DFT results

Q: What does rev-vdW-DF2 give for solid Mn2(C4H14NSi2)4 (C4H14NSi2 has SMILES C[SiH](C)[N-][SiH](C)C) (molecular crystal in the P-1 structure, primitive cell of 1 formula unit) (remark: the crystal's bond lengths may be wrong, to judge by measurements)?
A: The calculated density is 1.227 g/cc.

Task: estimate the rev-vdW-DF2 result for solid Mo(C5H5)(allyl)(CO)2 (disordered molecular solid treated as ordered, P21/c symmetry, primitive cell of 8 formula units, packing assumed from the corresponding chromium compound).
Answer: calculated density 1.815 g/cc and cell edge length parallel to the unique axis 13.280 Å

Q: What does r2SCAN+rVV10 give for HfO2 with the monoclinic P21/c crystal structure (film constrained in plane to the (101) net of the polar phase, biaxially strained by +2%, in its own energetically favored orientation)?
A: The calculated density is 10.791 g/cc and the effective polar optical phonon frequency is 354 cm-1.

Task: estimate the GGA-PBEsol result for B randomly substituted for Si in WSi2 (space group I4/mmm) (5% of Si sites, equivalent to 3.2 per 100 total lattice sites).
Answer: theoretical density 10.0 g/cc and volume change relative to the perfect crystal with the same number of lattice sites (uncertainty at least 0.5 percentage points) -1.3 %